{"formula": "4H-SiC", "sg": "P63mc", "case": "O on C's site next to P on Si's site, 4H polytype, charge +2, spin 1/2, on the hexagonal site of C and the quasi-cubic site of Si, about Cs symmetry, nucleus: O with 3 Si at 1.84 Å, part of the defect, 2.62 Å from the atom with the most spin", "xc": "r2SCAN on HSE06 geometries", "remark": "in a test radical the isotropic part was over 25% off the all-electron value", "isotropic ¹⁷O hyperfine coupling a [MHz]": -97.3, "axial ¹⁷O hyperfine coupling b (A∥ = a + 2b) [MHz]": -10.1}
{"formula": "bare Ru(0001) surface", "case": "reaction Ru(EtCp)2 → Ru(EtCp)* + EtCp* (Ru(EtCp)2 = bis(ethylcyclopentadienyl)ruthenium), simulation cell cross-section 1.01 nm²", "xc": "RPBE//r2SCAN+rVV10", "remark": "not checked against measurements", "reaction energy (from the separated reactants to the adsorbed products) [eV]": -0.51}
{"formula": "the reaction Nb(CH3)3Cl2* → Nb(CH2)(CH3)2Cl2* + H* on Si-terminated NbSi2(10-12)", "xc": "harmonic transition-state theory on optB88-vdW//rev-vdW-DF2", "remark": "the same calculation in rev-vdW-DF2 missed its lab check on barriers; a bond is so stretched that an adsorbate may be little more than its pieces; the barrier may be too low, as DFT didn't follow the whole path", "log10 of the backward rate constant in s⁻¹ (300 °C, per site at unit coverages)": 1.4}
{"formula": "amorphous phase of In-Ga-Zn-O with 5:1:6 cation stoichiometry", "case": "Zn atom (bonded to 4 O; 2.47 Å from the defect) at interstitial H (charge +1; as a hydroxyl; nearest metals Zn at 2.5 Å, Zn at 2.6 Å, In at 2.7 Å, In at 3.0 Å and Zn at 3.3 Å)", "xc": "DFT-r2SCAN", "remark": "not checked against measurements; a learned potential made the glass; without the cell's charged background, about 0.2 eV higher per unit of positive charge; with the core hole its sign may differ", "initial-state Zn 1s binding-energy shift (relative to its element's mean in the defect-free film) [eV]": 0.41, "initial-state Zn 1s binding-energy shift (relative to the same atom without the defect) [eV]": 0.42}